Calculated properties

## amorphous InGaZnO4 (cooled at 3 K/ps), O atom (bonded to 2 Ga and 1 Zn; to 1 In, 2 Ga and 1 Zn without the defect; 3.57 Å from the defect) at an O vacancy (charge 0; the missing O was bonded to 3 In and 1 Zn; nearest metals In at 1.4 Å, In at 2.0 Å, In at 2.7 Å, Zn at 2.7 Å and Ga at 3.1 Å)
HSE06 on r2SCAN geometries results
remark: such values missed their lab check; a learned potential made the glass; it may ionize in a larger cell
C_Q(¹⁷O): 4.36 MHz